Compound  Symmetry  Theory  Remark  Energy relative to the Pmn21 ordering [meV/atom]
GeSiO4  P2/m  HSE06+D3(BJ)  doubtful: it includes the strain energy of another functional's geometry  -2.934
TiVO4  C2/c  r²SCAN  doubtful: it includes the strain energy of another functional's geometry  4.376